First-principles data

Crystal	Case	Functional	Remark	Result
Mg + Ga system (two neutral atoms in free space)	lowest unrestricted SCF solution located	scalar-relativistic Hartree-Fock	unlike r2SCAN's	excess of α over β electrons at an interatomic distance of 0.25 Å 3; excess of α over β electrons at an interatomic distance of 0.7 Å 3; excess of α over β electrons at an interatomic distance of 2 Å 3
Zn + Au system (two neutral atoms in free space)	lowest unrestricted SCF solution located	scalar-relativistic r2SCAN	-	excess of α over β electrons at an interatomic distance of 1.4 Å 1; excess of α over β electrons at an interatomic distance of 1.5 Å 1; excess of α over β electrons at an interatomic distance of 1.6 Å 1; excess of α over β electrons at an interatomic distance of 1.8 Å 1; excess of α over β electrons at an interatomic distance of 2 Å 1; excess of α over β electrons at an interatomic distance of 2.2 Å 1
Mg + Re system (two neutral atoms in free space)	lowest unrestricted SCF solution located	scalar-relativistic r2SCAN	-	excess of α over β electrons at an interatomic distance of 0.6 Å 3; excess of α over β electrons at an interatomic distance of 0.7 Å 3; excess of α over β electrons at an interatomic distance of 0.8 Å 3; excess of α over β electrons at an interatomic distance of 0.9 Å 3; excess of α over β electrons at an interatomic distance of 1 Å 1; excess of α over β electrons at an interatomic distance of 1.1 Å 1
Co + I system (two neutral atoms in free space)	lowest unrestricted SCF solution located	scalar-relativistic CCSD(T)	unlike r2SCAN's	excess of α over β electrons at an interatomic distance of 1.2 Å 0.00
P + Nb system (two neutral atoms in free space)	lowest unrestricted SCF solution located	scalar-relativistic MP2	unlike r2SCAN's	excess of α over β electrons at an interatomic distance of 1.6 Å 0.00; excess of α over β electrons at an interatomic distance of 1.8 Å 0.00; excess of α over β electrons at an interatomic distance of 2 Å 0.00
Al + Ir system (two neutral atoms in free space)	lowest unrestricted SCF solution located	scalar-relativistic Hartree-Fock	unlike r2SCAN's	excess of α over β electrons at an interatomic distance of 0.4 Å 2; excess of α over β electrons at an interatomic distance of 1 Å 2; excess of α over β electrons at an interatomic distance of 1.1 Å 2; excess of α over β electrons at an interatomic distance of 1.2 Å 2; excess of α over β electrons at an interatomic distance of 1.5 Å 2
an isolated pair of neutral Cd and Pt atoms	lowest electronic state found, spin-unrestricted	scalar-relativistic r2SCAN	spin-contaminated, so the true ground state's may differ	excess of α over β electrons at an interatomic distance of 1.1 Å 0.00; excess of α over β electrons at an interatomic distance of 2.4 Å 0.00
Y + Pd system (two neutral atoms in free space)	lowest unrestricted SCF solution located	scalar-relativistic r2SCAN	-	excess of α over β electrons at an interatomic distance of 0.8 Å 1; excess of α over β electrons at an interatomic distance of 0.9 Å 1; excess of α over β electrons at an interatomic distance of 1 Å 1; excess of α over β electrons at an interatomic distance of 1.1 Å 1; excess of α over β electrons at an interatomic distance of 1.2 Å 1; excess of α over β electrons at an interatomic distance of 1.3 Å 1
an isolated pair of neutral Se and Sn atoms	lowest electronic state found, spin-unrestricted	scalar-relativistic r2SCAN	-	excess of α over β electrons at an interatomic distance of 1.4 Å 0.00; excess of α over β electrons at an interatomic distance of 1.5 Å 0.00; excess of α over β electrons at an interatomic distance of 1.6 Å 0.00; excess of α over β electrons at an interatomic distance of 1.8 Å 0.00; excess of α over β electrons at an interatomic distance of 2 Å 0.00; excess of α over β electrons at an interatomic distance of 2.2 Å 0.00
N + Cu system (two neutral atoms in free space)	lowest unrestricted SCF solution located	scalar-relativistic LDA	unlike r2SCAN's	excess of α over β electrons at an interatomic distance of 0.4 Å 0.00
an isolated pair of neutral Rb and Ag atoms	lowest electronic state found, spin-unrestricted	scalar-relativistic PBE0	unlike r2SCAN's	excess of α over β electrons at an interatomic distance of 0.45 Å 2; excess of α over β electrons at an interatomic distance of 0.7 Å 0.00
an isolated pair of neutral Mg and Hg atoms	lowest electronic state found, spin-unrestricted	scalar-relativistic r2SCAN	spin-contaminated, so the true ground state's may differ	excess of α over β electrons at an interatomic distance of 1.1 Å 2
an isolated pair of neutral S and Ru atoms	lowest electronic state found, spin-unrestricted	scalar-relativistic Hartree-Fock	unlike r2SCAN's	excess of α over β electrons at an interatomic distance of 0.6 Å 2; excess of α over β electrons at an interatomic distance of 0.7 Å 2; excess of α over β electrons at an interatomic distance of 1.3 Å 4; excess of α over β electrons at an interatomic distance of 1.4 Å 4; excess of α over β electrons at an interatomic distance of 1.5 Å 4
Sc + Kr system (two neutral atoms in free space)	lowest unrestricted SCF solution located	scalar-relativistic CCSD(T)	unlike r2SCAN's	excess of α over β electrons at an interatomic distance of 1.1 Å 3; excess of α over β electrons at an interatomic distance of 1.2 Å 1
Ar + Bi system (two neutral atoms in free space)	lowest unrestricted SCF solution located	scalar-relativistic r2SCAN	-	excess of α over β electrons at an interatomic distance of 1.3 Å 1; excess of α over β electrons at an interatomic distance of 1.4 Å 1; excess of α over β electrons at an interatomic distance of 1.5 Å 1; excess of α over β electrons at an interatomic distance of 1.6 Å 1; excess of α over β electrons at an interatomic distance of 1.8 Å 1; excess of α over β electrons at an interatomic distance of 2 Å 1
F + Zn system (two neutral atoms in free space)	lowest unrestricted SCF solution located	scalar-relativistic r2SCAN	-	excess of α over β electrons at an interatomic distance of 1 Å 1; excess of α over β electrons at an interatomic distance of 1.1 Å 1; excess of α over β electrons at an interatomic distance of 1.2 Å 1; excess of α over β electrons at an interatomic distance of 1.3 Å 1; excess of α over β electrons at an interatomic distance of 1.4 Å 1; excess of α over β electrons at an interatomic distance of 1.5 Å 1
Nb + Os system (two neutral atoms in free space)	lowest unrestricted SCF solution located	scalar-relativistic r2SCAN	-	excess of α over β electrons at an interatomic distance of 0.9 Å 1; excess of α over β electrons at an interatomic distance of 1 Å 1; excess of α over β electrons at an interatomic distance of 1.1 Å 1; excess of α over β electrons at an interatomic distance of 1.2 Å 1; excess of α over β electrons at an interatomic distance of 1.3 Å 1; excess of α over β electrons at an interatomic distance of 1.4 Å 1
Ni + Te system (two neutral atoms in free space)	lowest unrestricted SCF solution located	scalar-relativistic PBE0	unlike r2SCAN's	excess of α over β electrons at an interatomic distance of 0.35 Å 2; excess of α over β electrons at an interatomic distance of 0.4 Å 0.00; excess of α over β electrons at an interatomic distance of 1.2 Å 0.00
Ti + Ba system (two neutral atoms in free space)	lowest unrestricted SCF solution located	scalar-relativistic r2SCAN	-	excess of α over β electrons at an interatomic distance of 1.4 Å 4; excess of α over β electrons at an interatomic distance of 1.5 Å 4; excess of α over β electrons at an interatomic distance of 1.6 Å 4; excess of α over β electrons at an interatomic distance of 1.8 Å 4; excess of α over β electrons at an interatomic distance of 2 Å 4; excess of α over β electrons at an interatomic distance of 2.2 Å 4
Mg + Fe system (two neutral atoms in free space)	lowest unrestricted SCF solution located	scalar-relativistic PBE0	unlike r2SCAN's	excess of α over β electrons at an interatomic distance of 1 Å 0.00
Ru + Os system (two neutral atoms in free space)	lowest unrestricted SCF solution located	scalar-relativistic ωB97M-V	unlike r2SCAN's	excess of α over β electrons at an interatomic distance of 1.6 Å 0.00; excess of α over β electrons at an interatomic distance of 1.8 Å 0.00; excess of α over β electrons at an interatomic distance of 2 Å 2
He + Zn system (two neutral atoms in free space)	lowest unrestricted SCF solution located	scalar-relativistic r2SCAN	-	excess of α over β electrons at an interatomic distance of 1.2 Å 0.00; excess of α over β electrons at an interatomic distance of 1.3 Å 0.00; excess of α over β electrons at an interatomic distance of 1.4 Å 0.00; excess of α over β electrons at an interatomic distance of 1.5 Å 0.00; excess of α over β electrons at an interatomic distance of 1.6 Å 0.00; excess of α over β electrons at an interatomic distance of 1.8 Å 0.00
an isolated pair of neutral Ca and Cr atoms	lowest electronic state found, spin-unrestricted	scalar-relativistic r2SCAN	spin-contaminated, so the true ground state's may differ	excess of α over β electrons at an interatomic distance of 2 Å 4
an isolated pair of neutral Na and Ba atoms	lowest electronic state found, spin-unrestricted	scalar-relativistic Hartree-Fock	unlike r2SCAN's	excess of α over β electrons at an interatomic distance of 0.4 Å 3; excess of α over β electrons at an interatomic distance of 0.8 Å 3; excess of α over β electrons at an interatomic distance of 1 Å 3
Br + Ba system (two neutral atoms in free space)	lowest unrestricted SCF solution located	scalar-relativistic r2SCAN	-	excess of α over β electrons at an interatomic distance of 1.6 Å 1; excess of α over β electrons at an interatomic distance of 1.8 Å 1; excess of α over β electrons at an interatomic distance of 2 Å 1; excess of α over β electrons at an interatomic distance of 2.2 Å 1; excess of α over β electrons at an interatomic distance of 2.4 Å 1
an isolated pair of neutral Si and Mo atoms	lowest electronic state found, spin-unrestricted	scalar-relativistic r2SCAN	spin-contaminated, so the true ground state's may differ	excess of α over β electrons at an interatomic distance of 2 Å 4; excess of α over β electrons at an interatomic distance of 2.2 Å 4
an isolated pair of neutral Zn and Nb atoms	lowest electronic state found, spin-unrestricted	scalar-relativistic r2SCAN	-	excess of α over β electrons at an interatomic distance of 0.3 Å 3; excess of α over β electrons at an interatomic distance of 0.35 Å 3; excess of α over β electrons at an interatomic distance of 0.4 Å 3; excess of α over β electrons at an interatomic distance of 0.45 Å 1; excess of α over β electrons at an interatomic distance of 0.5 Å 1; excess of α over β electrons at an interatomic distance of 0.6 Å 3
Ca + Pd system (two neutral atoms in free space)	lowest unrestricted SCF solution located	scalar-relativistic CCSD(T)	unlike r2SCAN's	excess of α over β electrons at an interatomic distance of 0.4 Å 2; excess of α over β electrons at an interatomic distance of 0.45 Å 2
an isolated pair of neutral Li and Ga atoms	lowest electronic state found, spin-unrestricted	scalar-relativistic r2SCAN	-	excess of α over β electrons at an interatomic distance of 0.07 Å 2; excess of α over β electrons at an interatomic distance of 0.1 Å 2; excess of α over β electrons at an interatomic distance of 0.125 Å 2; excess of α over β electrons at an interatomic distance of 0.15 Å 2; excess of α over β electrons at an interatomic distance of 0.2 Å 2; excess of α over β electrons at an interatomic distance of 0.25 Å 2
an isolated pair of neutral He and Zr atoms	lowest electronic state found, spin-unrestricted	scalar-relativistic ωB97M-V	unlike r2SCAN's	excess of α over β electrons at an interatomic distance of 1.2 Å 2; excess of α over β electrons at an interatomic distance of 1.3 Å 2; excess of α over β electrons at an interatomic distance of 1.4 Å 2; excess of α over β electrons at an interatomic distance of 1.5 Å 2; excess of α over β electrons at an interatomic distance of 1.6 Å 2; excess of α over β electrons at an interatomic distance of 1.8 Å 2
Al + Br system (two neutral atoms in free space)	lowest unrestricted SCF solution located	scalar-relativistic PBE0	unlike r2SCAN's	excess of α over β electrons at an interatomic distance of 0.45 Å 2; excess of α over β electrons at an interatomic distance of 0.5 Å 2
Fe + Cd system (two neutral atoms in free space)	lowest unrestricted SCF solution located	scalar-relativistic PBE0	unlike r2SCAN's	excess of α over β electrons at an interatomic distance of 1.4 Å 4